r2SCAN+rVV10 run on single molybdenum adatom on molybdenum (110) with magnesium on a quarter of the top-layer lattice sites (remark: the added element's arrangement is assumed) finished: minimum adatom–Mo distance at the TS of the lowest-barrier hop = 2.21 Å, adatom height at the transition state of the easiest hop, relative to the clean surface's outermost atom = 1.52 Å, Bader charge at the transition state for the most favourable hop = -0.26 e, absolute value of the Hirshfeld-projected spin moment on the adatom, easiest-hop TS = 2.56 μB